clean W(110) vs. a-Si$_{3}$N$_{4}$, σ(NH$_{2}$) = 4.3 nm⁻², σ(NH) = 4.3 nm⁻², initial uptake of Mo(CO)6 with no inhibitor, precursor at 10 Pa
functional: transition-state theory on r2SCAN+rVV10 (no better than guessing on published processes)
remark: this method missed its lab check on sticking probabilities; first steps on ideal surfaces, not a film's selectivity; one patch of a glass that a learned potential made; the slab has a lower form; this approach missed its lab check on selectivity; uptake on W(110) may be too high
log10 of the ratio of the uptake rate on W(110) to that on Si$_{3}$N$_{4}$ at 150 °C: 11.8
log10 of the ratio of the uptake rate on W(110) to that on Si$_{3}$N$_{4}$ at 250 °C: 10.3
log10 of the ratio of the uptake rate on W(110) to that on Si$_{3}$N$_{4}$ at 350 °C: 9.3